Calculated properties

When a near-interface Ga dangling bond backed by three N, SiO₂ on the polar faces of Al₀.₂₅Ga₀.₇₅N (0.6 Å into the Al0.25Ga0.75N from interface 1, the metal face, (0001), of Al0.25Ga0.75N against SiO2, total charge 0, reaction: among the atoms of Ga-H + H2O, a step that breaks Ga-H and O-H and forms Ga-O and H-H) is calculated with HSE06 + transition-state theory with a kT/h prefactor (remark: one path at one site in one model; a more direct path may be much lower; not checked against measurements), the log10 of the ZPE-corrected forward rate constant in s⁻¹ at 125 °C is -0.8 and the log10 of the ZPE-corrected forward rate constant in s⁻¹ at 400 °C is 5.0. When an O atom (of a hydroxyl; neighbours Zn at 2.01 Å (which has 4 O), Ga at 2.19 Å (5 O), In at 2.21 Å (6 O); H at 0.980 Å; 0.98 Å from the defect) at interstitial H (charge +1; as a hydroxyl; nearest metals Zn at 2.3 Å, In at 2.3 Å, Zn at 2.4 Å, Ga at 2.7 Å and Zn at 3.0 Å) in a-InGaZnO (In:Ga:Zn = 2:1:3) is calculated with r2SCAN with half a core hole (remark: such values missed their lab check; a learned potential made the glass), the defect-induced shift of the same atom's O K-edge onset is 1.82 eV and the change in oxygen K-edge X-ray absorption centroid energy from that of the same atom without the defect is 1.48 eV. We ran rev-vdW-DF2 on Ru(tmm)(CO)₃* → Ru(CO)₃* + tmm* on Ru(101̄5) with 11.8 H per nm² preadsorbed (1.69 nm² cell, tmm: trimethylenemethane) (remark: this method missed its lab check on clean surfaces' barriers; the clean surface's value is doubtful) and found that its ΔETS relative to the clean surface (gas-phase reference for both) is 1.85 eV. We ran transition-state theory on r2SCAN+rVV10 on the ligand transfer F* + HBr → Br* + HF, which hands Br to a top Hf atom (originally bonded to 6 F) on amorphous HfF₄ (a-HfF₄) (1.39 nm² cell) (remark: this method missed its lab check on barriers; one site of one small amorphous model; the products lie above the transition state) and found that its log10 of the rate per empty site in s⁻¹ for gas-phase reactant at 1 Torr crossing the barrier at 150 °C is 4.1, its log10 of the rate per empty site in s⁻¹ for gas-phase reactant at 1 Torr crossing the barrier at 250 °C is 3.8, its log10 of the rate per empty site in s⁻¹ for gas-phase reactant at 1 Torr crossing the barrier at 350 °C is 3.5, its base-10 logarithm of the forward rate constant in s⁻¹ at 150 °C, with the adsorbed state as the initial state is 9.1, its base-10 logarithm of the forward rate constant in s⁻¹ at 250 °C, with the adsorbed state as the initial state is 9.8 and its base-10 logarithm of the forward rate constant in s⁻¹ at 350 °C, with the adsorbed state as the initial state is 10.3. We ran HSE06 hybrid DFT on B at the Si position paired with interstitial Li (B_Si–Liᵢ) in α-quartz silica [P3₂21] (charge -1, spin 1/2, about C1 symmetry, nucleus: O with 2 Si at 1.59 to 1.66 Å, 1.66 Å from the atom with the most spin) (remark: this charge is never the stable one) and found that its smallest-magnitude principal value of the ¹⁷O hyperfine tensor is -21.8 MHz, its intermediate-magnitude principal value of the ¹⁷O hyperfine tensor is -22.0 MHz, its largest-magnitude principal value of the ¹⁷O hyperfine tensor is -31.5 MHz and its core-polarization contribution to the ¹⁷O isotropic hyperfine coupling constant is 1.95 MHz. When a Zn atom (bonded to 4 O; 2.56 Å from the defect) at an O vacancy with one H 2.2 Å away (charge -1; as H on metal; the missing O was bonded to 2 In and 1 Ga; the metals nearest to the vacant site are In at 1.4 Å, In at 1.9 Å, Ga at 2.9 Å, Zn at 3.0 Å and Ga at 3.1 Å) in low-density non-crystalline InGaZnO₄ (mass density 5.53 g/cm³) is calculated with r2SCAN meta-GGA (remark: such values missed their lab check; a learned potential made the glass; it may ionize in a larger cell; metals trap two of the electrons, and in HSE06 such forms are almost never as stable as charge +1), the ⁶⁷Zn C_Q is 26.3 MHz and the quadrupole asymmetry parameter η is 0.15. We ran harmonic transition-state theory on optB88-vdW//rev-vdW-DF2 on the reaction MoCp(CO)2* → Mo(CO)2* + (Cp)* on Mo(110) precovered with 11.4 O per nm² (1.75 nm² cell) (remark: the same calculation in rev-vdW-DF2 missed its lab check on clean surfaces' barriers; the layer rearranges into a higher form than its reference, and a lower one may exist; the layer has a lower arrangement that the search missed; the barrier may be far too high, as the path may not begin at the reactant's lowest pose; the surface itself rearranges; the saddle is mainly another motion than the bond's breaking) and found that its log10(k_rev/s⁻¹) at 300 °C, per site at unit coverages is 2.4. We ran r2SCAN meta-GGA on Ar interstitial migration in AlSc [Pm3̄m] (at the highest saddle for diffusion in three dimensions, Ar next to 4 Sc and 3 Al, host Sc/Al displaced off the lattice sites) (remark: rough, from a coarse k-mesh) and found that its defect relaxation volume is 39.4 Å³. When the gas-phase dissociative ionization e⁻ + AsMe2(OiPr) → AsMe(OiPr) + CH3⁺ + 2 e⁻ is calculated with r2SCAN-D4//ωB97X-D3(BJ) (remark: not checked against measurements), the 0 K thermochemical threshold energy is 12.59 eV. When an O atom (bonded to 1 In and 2 Ga; 3.52 Å from the defect) at interstitial H (charge -1; as a hydroxyl; nearest metals In at 2.6 Å, Ga at 2.6 Å, In at 2.6 Å, In at 2.6 Å and Ga at 2.9 Å) in a-InGaZnO (In:Ga:Zn = 3:2:1) is calculated with r2SCAN meta-GGA (remark: such values missed their lab check; a learned potential made the glass; it may ionize in a larger cell; metals trap two of the electrons, and in HSE06 such forms are almost never as stable as charge +1; the sign means little, as η is near 1), the ¹⁷O quadrupolar coupling constant C_Q is 4.59 MHz and the quadrupole asymmetry parameter η is 0.99. We ran optB86b-vdW on r2SCAN geometries on K diffusing by the vacancy mechanism in TiB₂ (titanium diboride) [P6/mmm] (on Ti's site, paired with a vacancy of Ti) (remark: not checked against measurements; may not be converged with the cell's size) and found that its Eb(solute–vacancy), with Eb > 0 for attraction is -0.18 eV. We ran ωB97M-V/SMD//B3LYP-D4 on the first transition state in the aqueous cleavage of the B-O bond of B(OH)2-OSi(OH)3 (a cluster model of borosilicate glass) by F⁻ (4 further explicit waters, etchant at 1 mol/L, associative path; at this point: B-F forms) and found that its Wiberg bond order between the central B and the leaving O is 0.87, its IAO atomic charge at the B centre is 0.91 e, its IAO-derived partial atomic charge on the O being displaced is -0.89 e and its bond order (Wiberg) of the nascent B–F bond is 0.30. We ran rev-vdW-DF2 on the reaction Ir(EtCp)(cod)* → Ir(cyclo[C(CHCH3)CHCHCHCH])(cod)* + H* on Ir(211) precovered with 1.1 (EtCp) per nm² (1.82 nm² cell, cod: 1,5-cyclooctadiene) (remark: this method missed its lab check on clean surfaces' barriers; the layer rearranges into a higher form than its reference, and a lower one may exist; an adsorbate's ring lies on the surface, and has nearly left its metal; the search may have missed a lower arrangement of the layer) and found that its reaction barrier measured from the adsorbed reactant is 0.75 eV. When the reaction Ti(NMe2)4 → Ti(NMe2)3* + NMe2* (dissociative adsorption) on unpassivated Au(111) surface (1.16 nm² cell) is calculated with r2SCAN+rVV10 (remark: not checked against measurements), the energy of adsorption before reaction, with negative values for bound states is -1.53 eV, the E(product) − E(separated reactants) is -0.90 eV and the E(product, best site found) − E(separated reactants) is -1.08 eV. We ran B3LYP-D4/C-PCM on HF-induced cleavage of the Si-C bond of SiF₃-CF₃ in water (cluster model of an as-deposited or plasma-treated low-k film) (3 further explicit waters, etchant at 1 mol/L, associative path) (remark: this method missed its lab check) and found that its free-energy increase ΔG at 25 °C between the two states identified by ωB97M-V as setting the barrier is 126.5 kJ/mol. When the aqueous cleavage of the Al-N bond of Al(OH)2(H2O)-NH2 (a cluster model of AlN) by H3PO4 (3 further explicit waters, etchant at 1 mol/L, a path on which the metal first binds the new group) is calculated with ωB97M-V/SMD//B3LYP-D4 (remark: this method missed its lab check; the change with temperature is unreliable; the metal has fewer neighbors than in many solids, so may react far more easily than its film; the metal may hold too few waters; ωB97M-V's barriers on metals are below measured ones), the overall free-energy barrier ΔG‡ (80 °C, largest climb from the reactants or any earlier minimum) is 42.6 kJ/mol, the log10 of the Eyring rate constant per bond (s⁻¹) at 80 °C and 1 M etchant is 6.6, the overall free-energy barrier ΔG‡ (160 °C, largest climb from the reactants or any earlier minimum) is 46.9 kJ/mol and the log10 of the Eyring rate constant per bond (s⁻¹) at 160 °C and 1 M etchant is 7.3. When a Zr atom (in C6H18N3Zr; bonded to 3 N, and to 3 O of the surface) of the adsorbed product of the step O-H* + Zr(NMe2)4 → O-Zr(NMe2)3* + HNMe2 on hydroxylated monoclinic ZrO₂(001) surface (7.5 bridging OH/nm²) (coverage 0.93 per nm²) is calculated with r2SCAN on r2SCAN+rVV10 geometries (remark: the product may have lower forms), the ground-state partial charge on Zr from Bader analysis is 2.50 e, the Zr Bader charge (core-hole state, incl. hole charge) is 2.46 e and the Bader electrons gained by the adsorbate upon core-hole creation (overestimates the charge transfer) is 0.32. We ran r2SCAN with semicore states on an In atom (bonded to 5 O at 2.09 to 2.24 Å) in a-InZnO (In:Zn = 2:1) (defect-free, quenched sample 6) (remark: such values missed their lab check, which had only other elements; a learned potential made the glass) and found that its ¹¹⁵In C_Q is 182 MHz. We ran binary-encounter-Bethe (BEB) theory on G0W0 levels//ωB97X-D3(BJ) on gaseous TiI4 (name: titanium tetraiodide) (remark: not checked against measurements) and found that its total electron ionization cross section at 70 eV is 25.1 Å², its total electron ionization cross section at 100 eV is 23.0 Å², its total electron ionization cross section at 200 eV is 16.8 Å², its total electron ionization cross section at 500 eV is 9.27 Å² and its total electron ionization cross section at 1000 eV is 5.48 Å². When Rh on Ti's site in rutile TiO2 [P42/mnm] (charge 0, spin 1/2, about C2h symmetry, nucleus: O with 2 Ti at 1.93 to 1.98 Å and 1 Rh at 1.98 Å, 1.98 Å from the atom with the most spin, mean of 2 alike) is calculated with PBEsol on HSE06 geometries, the ¹⁷O Fermi contact term is -2.12 MHz, the ¹⁷O anisotropic hfi parameter (A∥ − a)/2 is -9.42 MHz, the eQV_zz/h at the ¹⁷O nucleus is -4.52 MHz and the integrated spin magnetization in the atom's Voronoi volume is 0.057 electrons. We ran r2SCAN with HSE06 band edges on Be at the Cd position (Be_Cd) in cubic cadmium sulphide [F4̄3m] (with the pure elements as reservoirs) (remark: not checked against measurements) and found that its ΔHf (EF = E_VBM + Eg/2) is -0.25 eV and its favoured charge state with the Fermi energy at the middle of the band gap is 0.00 e. We ran G0W0@ωB97X-D3(BJ)//ωB97X-D3(BJ) on gaseous WF3Cl2 (name: dichlorotrifluorotungsten) (remark: not checked against measurements) and found that its ionization energy of occupied level 13, counted from the highest, degenerate levels grouped is 16.7 eV, its ionization energy of occupied level 14, counted from the highest, degenerate levels grouped is 16.9 eV, its ionization energy of occupied level 15, counted from the highest, degenerate levels grouped is 17.7 eV, its ionization energy of occupied level 16, counted from the highest, degenerate levels grouped is 18.6 eV, its ionization energy of occupied level 17, counted from the highest, degenerate levels grouped is 25.2 eV and its ionization energy of occupied level 18, counted from the highest, degenerate levels grouped is 26.0 eV. When the reaction Ta-O + HBr → Ta-Br + H-O of one molecule with one Ta-O bond in Ta₂O₅ in non-crystalline form (at one 1.89 Å bond picked for a low transition state, with the attacked Ta bonded to 5 O, and the leaving O to 2 Ta at an angle of 160° to the bond) is calculated with PBE0-D3(BJ) on r2SCAN+rVV10 geometries (remark: a learned potential made the glass), the calculated electronic gap of the cell at k = 0 before the gas molecule enters is 5.48 eV. We ran r2SCAN+rVV10 on a lone Co adatom on the Sb-alloyed Cu(111) surface, with Sb in 25% of top-layer sites (remark: not checked against measurements; a lower route may have been missed; the added element's arrangement is assumed) and found that its surface exchange barrier is 0.777 eV. We ran r2SCAN meta-GGA on an O atom (bonded to 1 In and 3 Zn; 3.61 Å from the defect) at interstitial H (charge -1; as a hydroxyl; nearest metals Zn at 2.5 Å, Zn at 2.6 Å, Zn at 2.7 Å, In at 2.9 Å and Zn at 3.2 Å) in a-InZnO (In:Zn = 1:1) (remark: not checked against measurements; a learned potential made the glass; it may ionize in a larger cell; metals trap two of the electrons, and in HSE06 such forms are almost never as stable as charge +1; without the cell's charged background, about 0.2 eV higher per unit of positive charge; with the core hole its sign may differ) and found that its initial-state ΔBE(O 1s) vs. the O mean in the defect-free film is 0.14 eV and its initial-state oxygen 1s core-electron binding energy minus that of the same atom without the defect is 0.01 eV. When aluminum substituting for gallium together with added fluorine near the amorphous Al₂O₃/amorphous InGaZnO₄ interface (0.4 Å into the amorphous InGaZnO4 from interface 1) is calculated with HISS (remark: one site in one model; a metastable level in HSE06; the glass itself may hold the carrier; includes a wider rearrangement of the stack; involves a charge at which the stack's own anions bond to each other; the same calculation in HSE06 missed its lab check), the thermodynamic transition level ε(+2/+1) relative to the valence band maximum of amorphous InGaZnO₄ is 2.92 eV. When the reaction Si3H8* + F* → SiH3SiH2SiH2* + HF* on Si-terminated tetragonal MoSi2(112) precovered with 14.5 F per nm² (1.24 nm² cell) is calculated with RPBE//rev-vdW-DF2 (remark: the surface itself rearranges; the layer rearranges into a lower form than its reference; the layer has a lower arrangement that the search missed; the barrier may be far too high, as the path may not begin at the reactant's lowest pose; the layer rearranges into a higher form than its reference, and a lower one may exist; may include a further rebuilding of the surface), the activation energy relative to the separately adsorbed reactants is 3.52 eV. When Sr at the La position paired with an O-site vacancy (Sr_La–V_O) in hexagonal lanthana (charge +1, on the O site with 4 La at 2.37 to 2.45 Å, atom: Sr with 6 O at 2.44 to 2.68 Å, part of the defect) is calculated with r2SCAN ΔSCF (remark: such values missed their lab check, which had only other elements), the ΔEB(Sr 3d) relative to Sr_La (q = -1) is 0.21 eV, the Sr 3d initial-state CLS vs. Sr_La (q = -1) is 0.22 eV and the Sr 3d XPS shift due to final-state effects (referenced to strontium substituting for lanthanum in the -1 charge state) is -0.01 eV. When gaseous W(NH2)3Br2 is calculated with ωB97M-V//ωB97X-D3(BJ), the spin multiplicity of the ground state is 2. We ran HSE06 on r2SCAN+rVV10 geometries on yttrium-doped HfO₂ in the polar Pca2_1 phase, Y on 6.25% of cation sites with compensating V_O on 1.56% of O sites (clamped to the polar phase's (111) plane at +1% biaxial strain, in its own lowest orientation, one quasi-random Hf30Y2O63 cell) (remark: not checked against measurements) and found that its energy relative to the polar orthorhombic Pca2_1 film is 0.0 meV per formula unit. We ran ωB97X-D3(BJ) on the transition state of the gas-phase reaction CoCp(CO)2 + SiF(OSiH3)3 → CoF(CO)2 + Si(OSiH3)3(cyclo[CHCHCHCHCH]) (triplet path, step 2 of 2; second reactant: a molecular model of a fluoride; surface modeled: silica) (remark: another of the model's groups binds in the highest saddle, which may lie too low) and found that its r_Si–C (bond formed during the reaction) is 1.89 Å and its Mayer bond order of the Si–C bond formed in the reaction is 0.97. When interstitial Pt (Ptᵢ) in ZnO (zinc oxide) (in the growth that favours it most, with chemical potentials relative to the elements of 0 eV for Pt) is calculated with r2SCAN with HSE06 band edges (remark: a lower state may be missing; not checked against measurements), the defect formation energy at the valence band maximum (q = +1) is 2.75 eV, the defect formation energy at the valence band maximum (q = 0) is 4.28 eV and the ΔHf (EF = E_VBM + Eg/2) is 4.03 eV.